Task: estimate the r²SCAN ΔSCF on r²SCAN+rVV10 geometries result for a Cl atom (in Cl3HMo; bonded to Mo; accepting 2 H bonds from O; one of 3 alike) of the adsorbed product of the step O-MoCl4* + AlHMe2 → O-MoHCl3* + AlMe2Cl (earlier: MoCl5 binds at O-H and loses Cl as HCl) on α-cristobalite SiO2(101) with 4.9 single silanols per nm² (coverage 0.61 per nm²) (remark: its lab check passed, but had no case like this; the product may have lower forms).
Answer: Cl 2p3/2 binding energy (referenced to the vacuum level of the adsorbate-free surface, calibrated to one measured line) 205.17 eV

Task: estimate the HSE06 on r²SCAN geometries result for an In atom (bonded to 5 O; to 6 O without the defect; 2.49 Å from the defect) at an O vacancy (charge 0; the missing O was bonded to 2 In, 1 Ga and 1 Zn; nearest metals Ga at 1.6 Å, Zn at 1.7 Å, In at 2.5 Å, In at 3.2 Å and Ga at 3.8 Å) in amorphous InGaZnO₄ with a low mass density of 5.24 g cm⁻³ (remark: such values missed their lab check, which had only other elements; a learned potential made the glass).
Answer: nuclear quadrupole interaction constant C_Q(¹¹⁵In) -267 MHz